Compound; Case; Functional; Remark; Result
bare RuAl(110) surface; "surface Ru atom (bonded to H, 6 Al and 4 Ru; level with the adsorbate-free surface's top heavy atom; one of 2 alike) beside reacted GeH4 (split into GeH2 (on Ru) and 2 × H (on Ru)), adsorbed at a surface density of 1.00 × 10¹⁴ per cm²"; r²SCAN ΔSCF on r²SCAN+rVV10 geometries; "its lab check passed, but had no case like this; its calibration, in a metal, may not carry over; other products may be lower"; EB(Ru 3d5/2) (EF = 0, calibrated to one experimental line) 278.65 eV
clean Ru(0001); "surface Ru atom (bonded to 9 Ru, and to Cl of the adsorbate; level with the adsorbate-free surface's top heavy atom; one of 9 alike) beside the adsorbed product of the step MoCl3* → MoCl2* + Cl* (earlier: MoCl5 dissociates at its bond to Cl, then the fragment gives Cl to the face), adsorbed at a surface density of 0.99 × 10¹⁴ per cm²"; PBEsol ΔSCF on r²SCAN+rVV10 geometries; "its lab check passed, but had no case like this; the product may have lower forms"; "EB(Ru 3d5/2) (EF = 0, calibrated to one experimental line) 279.77 eV; Ru 3d5/2 chemical shift referenced to the substrate's own Ru 3d5/2 line -0.23 eV"